Relaxed structures from a DFT study of these cases:
- a Ga vacancy with added 3 H near the interface of pseudomorphic Al0.25Ga0.75N on GaN(0001)
- a Ga vacancy near the interface of pseudomorphic Al0.25Ga0.75N on GaN(0001)

They can include metastable forms and reference structures, such as a clean host or a free molecule. Learned potentials proposed many of the starting structures, and made any amorphous part.

A periodic cell (Al20Ga139H3N160, charge +2, net moment 2 μB), relaxed in r2SCAN:
322
Lattice="12.7344 0 0 0 11.0283 0 0 0 25.7721" pbc="T T T"
N -0.001 1.841 0.716
N 3.183 1.839 0.672
N 6.367 1.841 0.717
N 9.55 1.839 0.672
N 1.59 4.595 0.717
N 4.777 4.596 0.717
N 7.957 4.596 0.716
N 11.143 4.596 0.717
N -0.001 7.353 0.672
N 3.183 7.355 0.717
N 6.367 7.353 0.671
N 9.55 7.355 0.716
N 1.593 10.11 0.716
N 4.773 10.109 0.717
N 7.96 10.109 0.717
N 11.14 10.109 0.717
Ga 1.597 0.923 1.339
Ga 4.77 0.923 1.34
Ga 7.965 0.923 1.341
Ga 11.138 0.923 1.34
Ga 3.184 3.671 1.34
Ga 9.551 3.671 1.341
Ga 1.587 6.437 1.34
Ga 4.781 6.437 1.34
Ga 7.954 6.437 1.341
Ga 11.148 6.437 1.34
Ga 0 9.185 1.34
Ga 6.367 9.185 1.34
Ga 0.001 3.677 1.351
Ga 6.368 3.677 1.352
Ga 3.184 9.191 1.351
Ga 9.552 9.191 1.352
N 1.591 0.922 3.295
N 4.771 0.922 3.296
N 7.959 0.922 3.297
N 11.138 0.922 3.296
N 3.182 3.676 3.296
N 6.365 3.678 3.304
N 9.548 3.676 3.296
N 12.732 3.678 3.303
N 1.588 6.436 3.296
N 4.775 6.436 3.296
N 7.955 6.436 3.297
N 11.142 6.436 3.296
N 3.182 9.192 3.303
N 6.365 9.19 3.296
N 9.548 9.192 3.304
N 12.732 9.19 3.296
Ga 3.18 1.84 3.937
Ga 6.363 1.839 3.934
Ga 9.547 1.84 3.938
Ga 12.73 1.839 3.934
Ga 1.589 4.598 3.934
Ga 4.771 4.598 3.935
Ga 7.956 4.598 3.935
Ga 11.138 4.598 3.935
Ga 3.18 7.353 3.934
Ga 6.363 7.354 3.938
Ga 9.547 7.353 3.935
Ga 12.73 7.354 3.938
Ga 1.587 10.112 3.933
Ga 4.772 10.112 3.934
Ga 7.954 10.111 3.935
Ga 11.139 10.112 3.934
N 3.183 1.84 5.888
N 6.366 1.84 5.888
N 9.55 1.84 5.89
N 12.733 1.839 5.887
N 1.591 4.597 5.887
N 4.774 4.597 5.888
N 7.958 4.597 5.889
N 11.141 4.597 5.888
N 3.183 7.353 5.888
N 6.367 7.354 5.891
N 9.549 7.353 5.889
N 12.733 7.354 5.889
N 1.59 10.111 5.887
N 4.775 10.111 5.888
N 7.957 10.111 5.888
N 11.141 10.111 5.888
Ga 1.592 0.92 6.526
Ga 4.776 0.92 6.527
Ga 7.959 0.92 6.527
Ga 11.144 0.92 6.527
Ga 0.001 3.677 6.526
Ga 3.184 3.678 6.527
Ga 6.368 3.678 6.528
Ga 9.551 3.678 6.529
Ga 1.593 6.434 6.527
Ga 4.776 6.435 6.528
Ga 7.96 6.434 6.53
Ga 11.143 6.435 6.528
Ga 0.001 9.192 6.527
Ga 3.184 9.192 6.526
Ga 6.368 9.192 6.528
Ga 9.552 9.191 6.528
N 1.589 0.921 8.477
N 4.773 0.921 8.478
N 7.957 0.921 8.478
N 11.141 0.921 8.478
N 3.181 3.678 8.477
N 6.366 3.678 8.483
N 9.548 3.679 8.481
N 12.732 3.678 8.48
N 1.59 6.435 8.477
N 4.774 6.435 8.48
N 7.957 6.435 8.483
N 11.139 6.435 8.48
N 3.181 9.193 8.479
N 6.365 9.192 8.481
N 9.549 9.191 8.482
N 12.732 9.193 8.478
Ga 3.179 1.84 9.115
Ga 6.364 1.838 9.118
Ga 9.548 1.839 9.115
Ga 12.731 1.839 9.117
Ga 1.589 4.598 9.117
Ga 4.77 4.597 9.117
Ga 7.957 4.598 9.121
Ga 11.139 4.597 9.117
Ga 3.179 7.354 9.116
Ga 6.364 7.354 9.118
Ga 9.547 7.353 9.121
Ga 12.732 7.355 9.115
Ga 1.587 10.113 9.117
Ga 4.772 10.113 9.117
Ga 7.955 10.113 9.117
Ga 11.141 10.112 9.117
N 3.18 1.841 11.065
N 6.365 1.836 11.071
N 9.549 1.839 11.066
N 12.733 1.838 11.07
N 1.592 4.598 11.07
N 4.77 4.597 11.071
N 7.959 4.598 11.079
N 11.139 4.598 11.071
N 3.18 7.353 11.069
N 6.365 7.354 11.074
N 9.548 7.352 11.079
N 12.733 7.355 11.065
N 1.587 10.113 11.07
N 4.774 10.113 11.07
N 7.955 10.114 11.071
N 11.144 10.113 11.07
Ga 1.592 0.922 11.71
Ga 4.769 0.923 11.708
Ga 7.959 0.923 11.71
Ga 11.142 0.922 11.709
Ga 0 3.677 11.699
Ga 3.18 3.675 11.71
Ga 6.361 3.675 11.696
Ga 9.553 3.673 11.707
Ga 1.589 6.435 11.708
Ga 4.769 6.434 11.705
Ga 7.956 6.436 11.71
Ga 11.147 6.434 11.706
Ga 0 9.191 11.709
Ga 3.18 9.193 11.698
Ga 6.364 9.197 11.705
Ga 9.551 9.197 11.696
N 6.362 3.675 13.646
N 12.732 3.679 13.646
N 3.18 9.192 13.645
N 9.55 9.196 13.646
N 1.62 0.939 13.668
N 4.739 0.94 13.667
N 7.987 0.939 13.671
N 11.112 0.94 13.667
N 3.181 3.643 13.669
N 9.551 3.639 13.67
N 1.559 6.452 13.666
N 4.799 6.451 13.665
N 7.926 6.453 13.694
N 11.174 6.452 13.669
N -0.001 9.157 13.668
N 6.363 9.162 13.666
Al 6.352 7.361 14.234
Ga 0 1.841 14.284
Al 3.179 1.841 14.272
Ga 6.361 1.833 14.282
Al 9.552 1.834 14.27
Ga 1.589 4.598 14.284
Ga 4.769 4.595 14.282
Ga 7.957 4.587 14.252
Ga 11.144 4.595 14.281
Al 0.004 7.356 14.269
Ga 3.175 7.356 14.28
Ga 9.557 7.359 14.251
Ga 1.589 10.114 14.285
Ga 4.766 10.116 14.28
Ga 7.957 10.113 14.282
Ga 11.147 10.115 14.281
N 6.259 7.415 16.144
N 3.177 1.843 16.166
N 9.556 1.823 16.166
N 0.002 1.88 16.241
N 6.356 1.856 16.241
N 7.925 4.444 16.221
N 1.559 4.583 16.242
N 4.801 4.578 16.244
N 11.174 4.578 16.244
N 0.012 7.359 16.164
N 3.172 7.393 16.239
N 9.664 7.456 16.221
N 1.621 10.097 16.242
N 4.73 10.099 16.239
N 7.988 10.093 16.245
N 11.125 10.104 16.24
H 7.068 6.951 16.541
H 7.943 5.383 16.606
H 8.86 6.97 16.606
Ga 1.595 0.925 16.849
Ga 4.751 0.922 16.849
Ga 11.151 0.925 16.849
Al 0.007 3.675 16.845
Ga 1.586 6.439 16.849
Al 3.174 9.194 16.845
Ga 7.962 0.928 16.851
Al 6.319 3.632 16.858
Ga 9.594 3.627 16.861
Ga 3.17 3.667 16.85
Ga 4.725 6.421 16.862
Ga 11.207 6.423 16.861
Ga 0.006 9.188 16.851
Ga 6.35 9.242 16.862
Al 9.568 9.252 16.858
N 6.358 3.672 18.739
N 12.732 3.679 18.736
N 3.179 9.192 18.737
N 9.551 9.2 18.74
N 1.623 0.941 18.806
N 4.736 0.941 18.805
N 7.99 0.939 18.807
N 11.112 0.94 18.805
N 3.181 3.641 18.806
N 9.556 3.632 18.807
N 1.557 6.453 18.805
N 4.797 6.453 18.806
N 11.183 6.452 18.807
N -0.001 9.153 18.807
N 6.36 9.164 18.806
N 7.927 6.452 19.027
Ga 0.002 1.848 19.416
Al 3.178 1.841 19.414
Ga 6.36 1.834 19.42
Al 9.554 1.829 19.418
Ga 7.952 4.54 19.424
Ga 1.584 4.594 19.416
Ga 4.773 4.591 19.422
Ga 11.153 4.59 19.422
Al 0.008 7.357 19.418
Ga 3.169 7.365 19.419
Al 6.312 7.384 19.427
Ga 9.595 7.386 19.425
Ga 1.595 10.111 19.415
Ga 4.754 10.116 19.419
Ga 7.962 10.111 19.422
Ga 11.147 10.115 19.42
N 3.182 1.84 21.302
N 9.55 1.838 21.303
N 0 7.354 21.303
N 6.361 7.357 21.309
N -0.001 1.878 21.371
N 6.365 1.875 21.372
N 1.557 4.578 21.371
N 4.806 4.577 21.373
N 7.925 4.571 21.378
N 11.175 4.577 21.373
N 3.182 7.392 21.372
N 9.555 7.394 21.378
N 1.623 10.092 21.371
N 4.74 10.092 21.372
N 7.99 10.092 21.373
N 11.11 10.093 21.372
Ga 1.597 0.924 21.977
Ga 4.764 0.925 21.98
Ga 7.964 0.926 21.98
Ga 11.138 0.925 21.98
Al 0.001 3.676 21.979
Ga 3.179 3.668 21.978
Al 6.359 3.672 21.982
Ga 9.557 3.664 21.983
Ga 1.584 6.437 21.98
Ga 4.771 6.433 21.983
Ga 7.952 6.438 21.978
Ga 11.156 6.435 21.983
Ga 0.001 9.185 21.979
Al 3.18 9.192 21.98
Ga 6.365 9.194 21.984
Al 9.551 9.2 21.982
N 1.625 0.941 23.933
N 4.739 0.94 23.934
N 7.992 0.94 23.934
N 11.106 0.94 23.934
N 3.182 3.638 23.933
N 9.549 3.637 23.935
N 6.365 3.677 23.871
N 12.733 3.678 23.871
N 1.556 6.455 23.934
N 4.808 6.454 23.935
N 7.923 6.454 23.931
N 11.176 6.455 23.935
N 3.182 9.192 23.871
N 6.365 9.152 23.935
N 9.549 9.192 23.872
N 12.733 9.152 23.934
Ga -0.001 1.844 24.535
Al 3.181 1.839 24.544
Ga 6.365 1.842 24.536
Al 9.55 1.838 24.545
Ga 1.586 4.594 24.535
Ga 4.776 4.593 24.536
Ga 7.954 4.594 24.536
Ga 11.146 4.594 24.537
Al -0.001 7.354 24.545
Ga 3.18 7.359 24.536
Al 6.365 7.353 24.544
Ga 9.549 7.358 24.536
Ga 1.594 10.109 24.535
Ga 4.768 10.109 24.536
Ga 7.961 10.109 24.537
Ga 11.139 10.109 24.536

A periodic cell (Al20Ga139H3N160, charge +2, net moment 2 μB), relaxed in r2SCAN:
322
Lattice="12.7344 0 0 0 11.0283 0 0 0 25.7721" pbc="T T T"
N -0.001 1.842 0.716
N 3.183 1.84 0.671
N 6.366 1.842 0.717
N 9.55 1.84 0.672
N 1.589 4.596 0.717
N 4.776 4.596 0.718
N 7.956 4.595 0.724
N 11.143 4.596 0.718
N -0.001 7.354 0.672
N 3.182 7.356 0.717
N 6.365 7.355 0.679
N 9.551 7.357 0.724
N 1.592 10.11 0.716
N 4.772 10.111 0.717
N 7.959 10.11 0.718
N 11.14 10.11 0.717
Ga 1.597 0.924 1.339
Ga 4.769 0.924 1.34
Ga 7.964 0.924 1.341
Ga 11.138 0.924 1.339
Ga 3.183 3.672 1.34
Ga 9.552 3.671 1.343
Ga 1.586 6.438 1.34
Ga 4.778 6.438 1.343
Ga 7.953 6.438 1.344
Ga 11.149 6.437 1.343
Ga 0 9.186 1.34
Ga 6.366 9.188 1.343
Ga 0 3.678 1.351
Ga 6.365 3.677 1.355
Ga 3.183 9.192 1.351
Ga 9.551 9.194 1.355
N 1.591 0.922 3.295
N 4.771 0.922 3.296
N 7.958 0.922 3.297
N 11.138 0.922 3.296
N 3.181 3.676 3.296
N 6.364 3.678 3.305
N 9.548 3.676 3.298
N 12.732 3.678 3.303
N 1.587 6.437 3.296
N 4.774 6.436 3.298
N 7.954 6.436 3.299
N 11.142 6.436 3.298
N 3.181 9.193 3.303
N 6.364 9.191 3.298
N 9.548 9.193 3.305
N 12.732 9.19 3.296
Ga 3.179 1.84 3.936
Ga 6.362 1.839 3.935
Ga 9.547 1.84 3.938
Ga 12.73 1.839 3.933
Ga 1.588 4.598 3.933
Ga 4.77 4.598 3.935
Ga 7.955 4.598 3.936
Ga 11.138 4.598 3.935
Ga 3.179 7.354 3.934
Ga 6.363 7.355 3.939
Ga 9.546 7.354 3.936
Ga 12.73 7.355 3.938
Ga 1.586 10.112 3.933
Ga 4.771 10.113 3.934
Ga 7.954 10.113 3.936
Ga 11.139 10.112 3.934
N 3.182 1.84 5.888
N 6.366 1.839 5.888
N 9.55 1.84 5.889
N 12.733 1.839 5.886
N 1.591 4.597 5.886
N 4.774 4.597 5.888
N 7.958 4.597 5.889
N 11.141 4.597 5.888
N 3.182 7.354 5.887
N 6.366 7.354 5.89
N 9.549 7.354 5.889
N 12.733 7.354 5.889
N 1.59 10.111 5.886
N 4.774 10.111 5.888
N 7.957 10.111 5.889
N 11.141 10.111 5.887
Ga 1.592 0.92 6.525
Ga 4.776 0.92 6.526
Ga 7.959 0.92 6.526
Ga 11.144 0.92 6.526
Ga 0.001 3.677 6.525
Ga 3.184 3.678 6.525
Ga 6.368 3.678 6.527
Ga 9.551 3.678 6.527
Ga 1.593 6.434 6.525
Ga 4.775 6.435 6.527
Ga 7.96 6.435 6.528
Ga 11.143 6.435 6.527
Ga 0.001 9.193 6.526
Ga 3.184 9.192 6.526
Ga 6.367 9.192 6.527
Ga 9.552 9.192 6.527
N 1.589 0.921 8.476
N 4.773 0.921 8.477
N 7.957 0.92 8.477
N 11.141 0.921 8.477
N 3.181 3.678 8.475
N 6.365 3.678 8.48
N 9.549 3.678 8.479
N 12.733 3.678 8.478
N 1.59 6.435 8.476
N 4.773 6.436 8.478
N 7.957 6.435 8.48
N 11.14 6.436 8.478
N 3.181 9.193 8.478
N 6.365 9.192 8.479
N 9.549 9.192 8.481
N 12.732 9.193 8.476
Ga 3.18 1.84 9.114
Ga 6.363 1.837 9.115
Ga 9.548 1.839 9.113
Ga 12.732 1.839 9.116
Ga 1.59 4.598 9.115
Ga 4.769 4.597 9.114
Ga 7.957 4.597 9.116
Ga 11.14 4.598 9.114
Ga 3.179 7.354 9.115
Ga 6.364 7.354 9.116
Ga 9.548 7.353 9.118
Ga 12.732 7.355 9.113
Ga 1.587 10.113 9.116
Ga 4.772 10.112 9.116
Ga 7.955 10.112 9.117
Ga 11.141 10.112 9.116
N -0.001 1.837 11.068
N 3.181 1.84 11.063
N 6.365 1.835 11.068
N 9.55 1.838 11.063
N 1.593 4.598 11.067
N 4.769 4.598 11.066
N 7.96 4.598 11.073
N 11.142 4.598 11.066
N 0 7.355 11.063
N 3.181 7.352 11.067
N 6.366 7.353 11.071
N 9.549 7.351 11.075
N 1.588 10.113 11.068
N 4.775 10.112 11.069
N 7.955 10.113 11.071
N 11.144 10.113 11.069
Ga 1.592 0.921 11.708
Ga 4.77 0.922 11.706
Ga 7.959 0.923 11.707
Ga 11.142 0.922 11.707
Ga 0.001 3.676 11.695
Ga 3.18 3.675 11.707
Ga 6.36 3.675 11.688
Ga 9.555 3.673 11.698
Ga 1.589 6.435 11.705
Ga 4.77 6.434 11.702
Ga 7.957 6.435 11.703
Ga 11.148 6.435 11.703
Ga 0 9.191 11.707
Ga 3.181 9.192 11.696
Ga 6.364 9.194 11.704
Ga 9.551 9.196 11.695
N 0 3.677 13.642
N 6.358 3.675 13.635
N 3.18 9.192 13.642
N 9.55 9.194 13.645
N 1.621 0.939 13.666
N 4.74 0.938 13.666
N 7.988 0.94 13.668
N 11.111 0.94 13.666
N 3.18 3.641 13.666
N 9.556 3.641 13.658
N 1.559 6.451 13.663
N 4.799 6.451 13.662
N 7.928 6.453 13.685
N 11.177 6.453 13.664
N 0 9.157 13.666
N 6.364 9.158 13.667
Ga 7.958 4.593 14.239
Al 6.354 7.355 14.237
Ga 0.001 1.84 14.282
Al 3.179 1.84 14.269
Ga 6.361 1.837 14.277
Al 9.551 1.838 14.265
Ga 1.59 4.597 14.281
Ga 4.768 4.595 14.277
Ga 11.147 4.596 14.274
Al 0.005 7.357 14.264
Ga 3.175 7.356 14.276
Ga 9.559 7.356 14.254
Ga 1.59 10.113 14.283
Ga 4.768 10.113 14.278
Ga 7.957 10.112 14.279
Ga 11.147 10.115 14.278
N 6.276 7.388 16.146
N 3.178 1.84 16.165
N 9.555 1.828 16.163
N 0.002 1.878 16.239
N 6.356 1.857 16.237
N 7.927 4.334 16.168
N 1.56 4.582 16.239
N 4.793 4.579 16.239
N 11.184 4.58 16.236
N 0.015 7.361 16.159
N 3.171 7.394 16.234
N 9.649 7.435 16.221
N 1.622 10.096 16.24
N 4.738 10.09 16.237
N 7.989 10.093 16.24
N 11.12 10.099 16.236
H 7.062 6.87 16.532
H 8.863 6.9 16.585
Ga 1.596 0.923 16.848
Ga 4.75 0.915 16.848
Ga 7.962 0.928 16.849
Ga 11.152 0.923 16.848
Al 0.01 3.674 16.844
Ga 3.168 3.665 16.849
Ga 1.586 6.438 16.846
Ga 11.209 6.424 16.85
Ga 0.007 9.188 16.848
Al 3.176 9.193 16.843
Al 9.561 9.238 16.849
Al 6.303 3.641 16.86
Ga 9.603 3.65 16.86
Ga 4.723 6.421 16.855
Ga 6.361 9.222 16.854
N 0 3.68 18.735
N 6.346 3.664 18.736
N 3.178 9.192 18.735
N 9.556 9.212 18.732
N 1.623 0.942 18.804
N 4.733 0.941 18.803
N 7.99 0.94 18.805
N 11.116 0.941 18.803
N 3.18 3.641 18.805
N 9.569 3.624 18.801
N 11.198 6.449 18.798
N 1.558 6.452 18.802
N 4.784 6.452 18.8
N 0 9.153 18.804
N 6.356 9.173 18.8
N 7.926 6.455 19.015
Ga 0.003 1.85 19.416
Al 3.177 1.843 19.414
Ga 6.357 1.828 19.42
Al 9.558 1.823 19.416
Ga 7.954 4.503 19.387
Ga 1.584 4.594 19.416
Ga 4.769 4.594 19.426
Ga 11.158 4.591 19.425
Al 0.016 7.358 19.417
Ga 3.164 7.366 19.42
Al 6.288 7.397 19.398
Ga 9.633 7.404 19.396
Ga 1.595 10.113 19.414
Ga 4.751 10.119 19.418
Ga 7.962 10.11 19.422
Ga 11.151 10.12 19.419
H 7.903 6.465 20.036
N 3.182 1.841 21.301
N 9.55 1.839 21.3
N -0.001 7.355 21.302
N 6.36 7.357 21.304
N 6.365 1.876 21.371
N 12.733 1.879 21.371
N 1.557 4.579 21.371
N 4.806 4.58 21.375
N 7.924 4.575 21.368
N 11.174 4.579 21.374
N 3.18 7.393 21.372
N 9.553 7.394 21.372
N 1.623 10.093 21.37
N 4.739 10.094 21.371
N 7.99 10.091 21.372
N 11.109 10.093 21.371
Ga 1.596 0.925 21.977
Ga 4.764 0.926 21.98
Ga 7.964 0.925 21.979
Ga 11.137 0.926 21.979
Al 0 3.678 21.979
Ga 3.179 3.67 21.979
Al 6.365 3.677 21.98
Ga 9.549 3.669 21.98
Ga 1.583 6.438 21.98
Ga 4.775 6.44 21.984
Ga 7.952 6.438 22.047
Ga 11.15 6.44 21.983
Ga 0 9.186 21.978
Al 3.179 9.194 21.979
Ga 6.362 9.188 21.983
Al 9.551 9.194 21.982
N 1.624 0.942 23.933
N 4.738 0.941 23.934
N 7.991 0.941 23.933
N 11.106 0.941 23.933
N 3.181 3.639 23.934
N 9.549 3.638 23.935
N 6.365 3.679 23.872
N 12.732 3.679 23.871
N 1.555 6.455 23.934
N 4.808 6.456 23.938
N 11.175 6.455 23.937
N 3.181 9.193 23.871
N 6.365 9.152 23.937
N 9.548 9.192 23.873
N 12.732 9.152 23.933
N 7.923 6.455 23.966
Al 3.18 1.841 24.543
Ga 6.364 1.843 24.535
Al 9.549 1.839 24.544
Ga 12.733 1.845 24.534
Ga 1.586 4.595 24.535
Ga 4.776 4.595 24.537
Ga 7.953 4.584 24.548
Ga 11.145 4.594 24.537
Al -0.001 7.355 24.545
Ga 3.18 7.359 24.536
Ga 9.558 7.364 24.548
Ga 1.593 10.11 24.534
Ga 4.768 10.111 24.536
Ga 7.96 10.11 24.537
Ga 11.138 10.111 24.535
Al 6.357 7.359 24.557

A periodic cell (Al20Ga139H3N160, charge +2, net moment 2 μB), relaxed in r2SCAN:
322
Lattice="12.7344 0 0 0 11.0283 0 0 0 25.7721" pbc="T T T"
N -0.001 1.84 0.716
N 3.184 1.838 0.672
N 6.367 1.84 0.718
N 9.55 1.838 0.674
N 1.59 4.594 0.717
N 4.777 4.594 0.717
N 7.957 4.594 0.718
N 11.143 4.594 0.718
N 0 7.352 0.673
N 3.184 7.354 0.717
N 6.368 7.352 0.673
N 9.55 7.354 0.718
N 1.593 10.108 0.716
N 4.774 10.108 0.716
N 7.96 10.108 0.718
N 11.14 10.108 0.717
Ga 1.598 0.922 1.337
Ga 4.771 0.921 1.339
Ga 7.965 0.922 1.341
Ga 11.138 0.922 1.339
Ga 3.185 3.67 1.339
Ga 9.551 3.67 1.341
Ga 1.588 6.436 1.339
Ga 4.782 6.436 1.34
Ga 7.955 6.436 1.341
Ga 11.149 6.436 1.34
Ga 0.001 9.184 1.339
Ga 3.185 9.19 1.35
Ga 6.368 9.184 1.34
Ga 0.001 3.676 1.35
Ga 6.368 3.676 1.352
Ga 9.552 9.19 1.351
N 1.591 0.921 3.293
N 4.771 0.92 3.295
N 7.958 0.92 3.297
N 11.138 0.921 3.296
N 3.182 3.675 3.295
N 6.365 3.677 3.304
N 9.547 3.675 3.297
N 12.731 3.677 3.302
N 1.588 6.436 3.295
N 4.776 6.435 3.296
N 7.955 6.435 3.297
N 11.141 6.435 3.297
N 3.182 9.191 3.302
N 6.365 9.188 3.297
N 9.548 9.191 3.304
N 12.731 9.189 3.295
Ga 3.179 1.839 3.934
Ga 6.362 1.838 3.933
Ga 9.546 1.84 3.937
Ga 12.73 1.838 3.931
Ga 1.588 4.597 3.931
Ga 4.77 4.597 3.934
Ga 7.955 4.597 3.936
Ga 11.137 4.597 3.934
Ga 3.179 7.352 3.932
Ga 6.363 7.353 3.938
Ga 9.546 7.352 3.935
Ga 12.73 7.353 3.936
Ga 1.587 10.111 3.93
Ga 4.772 10.111 3.933
Ga 7.953 10.11 3.935
Ga 11.138 10.111 3.933
N 3.181 1.839 5.885
N 6.365 1.84 5.887
N 9.548 1.841 5.889
N 12.732 1.839 5.884
N 1.59 4.596 5.883
N 4.774 4.597 5.888
N 7.957 4.598 5.89
N 11.139 4.597 5.888
N 3.183 7.353 5.886
N 6.367 7.353 5.891
N 9.548 7.353 5.89
N 12.732 7.353 5.887
N 1.59 10.111 5.883
N 4.775 10.11 5.886
N 7.957 10.109 5.889
N 11.14 10.111 5.887
Ga 1.591 0.92 6.523
Ga 4.774 0.919 6.522
Ga 7.958 0.92 6.523
Ga 11.143 0.921 6.523
Ga 0 3.677 6.522
Ga 3.182 3.676 6.521
Ga 6.367 3.677 6.527
Ga 9.549 3.678 6.527
Ga 1.592 6.433 6.521
Ga 4.776 6.434 6.526
Ga 7.959 6.434 6.53
Ga 11.142 6.435 6.526
Ga 0.001 9.193 6.521
Ga 3.183 9.192 6.521
Ga 6.366 9.19 6.528
Ga 9.551 9.191 6.527
N 1.588 0.921 8.474
N 4.771 0.919 8.473
N 7.956 0.919 8.474
N 11.14 0.924 8.474
N 3.178 3.676 8.472
N 6.365 3.677 8.483
N 9.545 3.68 8.482
N 12.731 3.679 8.475
N 1.59 6.433 8.471
N 4.774 6.435 8.48
N 7.957 6.435 8.488
N 11.139 6.437 8.481
N 0 9.194 8.472
N 3.179 9.194 8.474
N 6.364 9.189 8.483
N 9.55 9.191 8.485
Ga 3.178 1.839 9.11
Ga 6.362 1.833 9.11
Ga 9.546 1.838 9.11
Ga 12.732 1.841 9.112
Ga 1.589 4.597 9.111
Ga 4.765 4.595 9.108
Ga 7.954 4.597 9.121
Ga 11.14 4.597 9.11
Ga 0.002 7.358 9.105
Ga 3.177 7.355 9.106
Ga 6.363 7.352 9.121
Ga 9.549 7.354 9.116
Ga 1.588 10.114 9.114
Ga 4.769 10.112 9.111
Ga 7.954 10.113 9.112
Ga 11.146 10.116 9.109
N -0.001 1.843 11.065
N 3.178 1.838 11.061
N 6.362 1.827 11.062
N 9.545 1.839 11.061
N 1.589 4.598 11.064
N 4.761 4.593 11.06
N 7.953 4.604 11.09
N 11.139 4.6 11.066
N 6.369 7.346 11.088
N 0.006 7.361 11.055
N 3.178 7.355 11.057
N 9.554 7.355 11.089
N 1.588 10.115 11.068
N 4.771 10.109 11.065
N 7.954 10.113 11.068
N 11.152 10.12 11.062
Ga 1.589 0.922 11.708
Ga 4.764 0.917 11.704
Ga 7.956 0.923 11.709
Ga 11.143 0.931 11.699
Ga -0.001 3.68 11.697
Ga 3.172 3.67 11.707
Ga 6.345 3.664 11.679
Ga 9.555 3.673 11.696
Ga 1.592 6.434 11.697
Ga 4.755 6.425 11.69
Ga 7.97 6.443 11.697
Ga 11.162 6.436 11.686
Ga 0.002 9.194 11.707
Ga 3.178 9.191 11.695
Ga 6.362 9.199 11.698
Ga 9.557 9.21 11.676
N 6.31 3.627 13.621
N 12.725 3.689 13.643
N 4.739 6.43 13.646
N 11.243 6.446 13.641
N 3.173 9.186 13.644
N 9.573 9.257 13.618
N 1.613 0.939 13.667
N 4.724 0.924 13.663
N 7.983 0.935 13.671
N 11.118 0.972 13.659
N 3.165 3.63 13.666
N 9.55 3.641 13.654
N 7.744 6.346 13.708
N 1.573 6.44 13.654
N 6.355 9.16 13.656
N 12.732 9.158 13.672
Ga 7.907 4.47 14.246
Al 6.225 7.376 14.228
Al 3.171 1.834 14.275
Ga 6.341 1.805 14.287
Al 9.548 1.838 14.273
Ga 0.006 1.859 14.291
Ga 1.586 4.592 14.289
Ga 4.747 4.58 14.284
Ga 11.137 4.596 14.297
Al 0.068 7.353 14.28
Ga 3.157 7.353 14.291
Ga 1.592 10.118 14.292
Ga 4.754 10.113 14.286
Ga 7.95 10.108 14.295
Ga 11.18 10.183 14.296
Ga 9.965 7.596 14.401
H 8.305 6.671 14.507
N 6.261 7.404 16.119
N 3.175 1.836 16.169
N 9.552 1.833 16.168
N 0.001 1.885 16.245
N 6.351 1.85 16.244
N 7.915 4.309 16.168
N 1.559 4.581 16.243
N 4.792 4.573 16.242
N 11.177 4.582 16.245
N 0.015 7.349 16.168
N 3.18 7.386 16.245
N 9.625 7.438 16.208
N 1.619 10.093 16.245
N 4.733 10.089 16.241
N 7.986 10.092 16.244
N 11.114 10.116 16.245
H 7.143 6.961 16.378
Ga 1.59 0.922 16.855
Ga 4.745 0.911 16.859
Ga 7.964 0.923 16.855
Ga 11.147 0.93 16.863
Al 6.299 3.634 16.879
Al 0.004 3.683 16.852
Ga 3.164 3.662 16.856
Ga 9.595 3.659 16.874
Ga 1.583 6.436 16.861
Ga 4.745 6.415 16.87
Ga 11.128 6.446 16.863
Al 3.174 9.187 16.851
Ga 6.361 9.22 16.861
Al 9.548 9.183 16.856
Ga 12.729 9.181 16.851
H 8.074 6.433 17.875
N 12.732 3.678 18.742
N 3.181 9.188 18.74
N 9.551 9.193 18.746
N 1.622 0.938 18.809
N 4.737 0.934 18.811
N 7.99 0.938 18.809
N 11.11 0.942 18.813
N 3.18 3.636 18.81
N 9.555 3.636 18.815
N 6.355 3.671 18.752
N 1.561 6.45 18.813
N 4.806 6.448 18.811
N 11.179 6.451 18.815
N 6.366 9.151 18.806
N 12.732 9.151 18.807
N 7.94 6.443 18.888
Ga 0.001 1.848 19.421
Al 3.178 1.836 19.418
Ga 6.362 1.832 19.425
Al 9.552 1.832 19.421
Ga 1.584 4.591 19.422
Ga 4.771 4.589 19.431
Ga 7.953 4.555 19.432
Ga 11.153 4.595 19.427
Al 0.004 7.353 19.416
Ga 3.178 7.36 19.422
Al 6.347 7.362 19.421
Ga 9.586 7.377 19.44
Ga 1.594 10.106 19.416
Ga 4.762 10.104 19.421
Ga 7.966 10.106 19.421
Ga 11.141 10.11 19.418
N 3.183 1.837 21.305
N 9.549 1.837 21.306
N 6.37 7.349 21.301
N 0.001 7.352 21.305
N 0 1.876 21.376
N 6.365 1.873 21.377
N 1.558 4.575 21.376
N 4.806 4.575 21.38
N 7.924 4.572 21.378
N 11.174 4.576 21.38
N 3.185 7.389 21.375
N 9.554 7.391 21.385
N 1.624 10.089 21.373
N 4.743 10.087 21.374
N 7.991 10.089 21.375
N 11.11 10.091 21.375
Ga 1.597 0.921 21.977
Ga 4.766 0.92 21.98
Ga 7.965 0.921 21.981
Ga 11.136 0.922 21.979
Al 0 3.675 21.982
Ga 3.18 3.666 21.981
Al 6.364 3.673 21.984
Ga 9.552 3.666 21.983
Ga 1.585 6.436 21.979
Ga 4.782 6.436 21.981
Ga 7.954 6.435 21.984
Ga 11.154 6.436 21.985
Ga 0 9.183 21.978
Al 3.182 9.19 21.979
Ga 6.368 9.182 21.98
Al 9.552 9.193 21.984
N 1.625 0.939 23.935
N 4.739 0.938 23.936
N 7.992 0.939 23.936
N 11.106 0.939 23.936
N 3.182 3.636 23.937
N 9.549 3.636 23.938
N 6.365 3.675 23.875
N 12.733 3.676 23.874
N 1.556 6.453 23.936
N 4.81 6.453 23.936
N 7.923 6.452 23.937
N 11.177 6.453 23.939
N 6.366 9.149 23.935
N 3.182 9.19 23.872
N 9.549 9.191 23.875
N 12.733 9.15 23.935
Al 3.182 1.837 24.543
Ga 6.365 1.841 24.535
Al 9.549 1.837 24.545
Ga 12.733 1.842 24.534
Ga 1.587 4.593 24.535
Ga 4.777 4.593 24.535
Ga 7.954 4.592 24.537
Ga 11.145 4.592 24.536
Al -0.001 7.353 24.544
Ga 3.182 7.356 24.534
Al 6.366 7.352 24.545
Ga 9.55 7.357 24.535
Ga 1.594 10.107 24.533
Ga 4.77 10.106 24.534
Ga 7.961 10.107 24.536
Ga 11.138 10.108 24.535
